DFT results

We ran HSE06 on a (110)-oriented Zn4Ag3Rh surface (P4/mmm, No. 123) (6.5 Å film) and found that its electron work function is 4.4 eV.

We ran LDA on substitutional chlorine on the sulfur site in a sheet of YSI (1 in 12) (remark: doubtful) and found that its electron work function is 4.2 eV.